ZnAl2As4 (Pna21), temperature: 300, bands: hse06, carriers: holes, doping: 19
functional: AMSET (r2SCAN's bands fitted to HSE06's, with spin-orbit coupling)
Seebeck coefficient with 10¹⁹ holes per cm³ at 300 K by AMSET: 277 μV/K

LiIrS2 (P-3m1), temperature: 300, bands: hse06, carriers: holes, doping: 19
functional: AMSET without the carriers' screening of phonons (r2SCAN's bands fitted to HSE06's, with spin-orbit coupling)
Seebeck coefficient with 10¹⁹ holes per cm³ at 300 K by AMSET: 439 μV/K
peak power factor with holes at 300 K by AMSET: 23.8 μW/(cm K²)
peak figure of merit with holes at 300 K for an assumed lattice: 0.53

antiperovskite Sr3BiN
functional: AMSET without the carriers' screening of phonons (r2SCAN's bands fitted to HSE06's, with spin-orbit coupling)
Seebeck coefficient with 10¹⁹ holes per cm³ at 300 K by AMSET: 130 μV/K
conductivity with 10¹⁹ holes per cm³ at 300 K by AMSET: 223 S/cm
rate at which polar phonons scatter holes in the pure crystal at 300 K: 45.7 per ps
share of polar phonons in the pure crystal's scattering of holes at 300 K: 99 %

BaP8 (P-1, no. 2)
functional: AMSET without the carriers' screening of phonons (r2SCAN's bands fitted to HSE06's, with spin-orbit coupling)
Seebeck coefficient with 10¹⁹ holes per cm³ at 300 K by AMSET: 357 μV/K
conductivity with 10¹⁹ holes per cm³ at 300 K by AMSET: 37 S/cm
mobility of holes at 300 K by AMSET along the second-best axis: 28 cm²/(V s)
rate at which polar phonons scatter holes in the pure crystal at 300 K: 57.9 per ps
share of polar phonons in the pure crystal's scattering of holes at 300 K: 90 %

ordered Mg0.5Hg0.5O (P63/mmc, no. 194), temperature: 300, bands: hse06, carriers: holes, doping: 19
functional: AMSET (r2SCAN's bands fitted to HSE06's, with spin-orbit coupling)
Seebeck coefficient with 10¹⁹ holes per cm³ at 300 K by AMSET: 394 μV/K

ZnBe4Se5 (I-4m2, no. 119), temperature: 300, bands: hse06, carriers: holes, doping: 19
functional: AMSET (r2SCAN's bands fitted to HSE06's, with spin-orbit coupling)
Seebeck coefficient with 10¹⁹ holes per cm³ at 300 K by AMSET: 262 μV/K

CuZn2GaS4 (I-4, no. 82), temperature: 300, bands: hse06, carriers: holes, doping: 19
functional: AMSET (r2SCAN's bands fitted to HSE06's, with spin-orbit coupling)
Seebeck coefficient with 10¹⁹ holes per cm³ at 300 K by AMSET: 375 μV/K
peak power factor with holes at 300 K by AMSET: 25.8 μW/(cm K²)
peak figure of merit with holes at 300 K for an assumed lattice: 0.45

Li6BeO4 (Pban), temperature: 300, bands: hse06, carriers: holes, doping: 19
functional: AMSET (r2SCAN's bands fitted to HSE06's, with spin-orbit coupling)
Seebeck coefficient with 10¹⁹ holes per cm³ at 300 K by AMSET: 405 μV/K
peak power factor with holes at 300 K by AMSET: 14.5 μW/(cm K²)
peak figure of merit with holes at 300 K for an assumed lattice: 0.26